When monoclinic (P21/c) HfO2 (clamped to the polar phase's (011) plane at -1% biaxial strain, in its own lowest orientation) is calculated with r2SCAN+rVV10, the effective coordination number of Hf is 6.4, the mean bond length of Hf is 2.131 Å, the effective coordination number of O is 3.3 and the mean bond length of O is 2.134 Å. We ran r2SCAN+rVV10 on the P42/nmc tetragonal modification of Hf₀.₅Zr₀.₅O₂ (clamped to the polar phase's (111) plane at -2% biaxial strain, in its own lowest orientation, one quasi-random Hf16Zr16O64 cell) (remark: the tetragonal cell is distorted, and is tetragonal only on average) and found that its effective coordination number of Hf is 6.3, its mean bond length of Hf is 2.122 Å, its effective coordination number of Zr is 6.3, its mean bond length of Zr is 2.134 Å, its effective coordination number of O is 3.2 and its mean bond length of O is 2.131 Å.